DFT results

Compound  Case  Method  Remark  Rh 3d5/2 core-electron binding energy (CEBE) from EF on a scale anchored to one measured line [eV]  Rh 3d5/2 CLS relative to the substrate component [eV]  Rh 3d5/2 CLS in the initial-state approximation, relative to the substrate peak [eV]  Rh 3d5/2 final-state shift vs. the substrate line [eV]
pristine Rh(111)  surface Rh atom (bonded to 9 Rh, and to Cl and Al of the adsorbate; 0.1 Å above the adsorbate-free surface's top heavy atom; one of 2 alike) beside reacted AlCl3 (split into AlCl2 (on Rh) and Cl (on Rh)), adsorbate coverage of 1.01 per nm²  r2SCAN ΔSCF on r2SCAN+rVV10 geometries  its lab check passed, but had no case like this; other products may be lower  306.89  -0.33  -0.47  0.14